Computed values

With PBEsol, we obtain for GeTiO$_4$ (P312) (-0.5% biaxial strain parallel to (0001)) an electron effective mass of 1.79 electron masses. Calculations on ScNbP$_2$Cl$_2$ (Pm) (cell parameters taken from ScNbP$_2$Br$_2$) with vdW-DF-C09 yield a calculated band gap of 0.74 eV.